SiO2/Si(001) (model 2), Si dangling bond (backed by three Si, a centre of the Pb family) near the interface, 1.1 Å into the Si from interface 1, total charge 0, reaction: Si• + H2 → Si-H + H | LC-ωPBE (remark: one path at one site in one model; the same calculation in HSE06 missed its lab check) | reaction energy referenced to isolated reactants, with the products fully separated 1.04 eV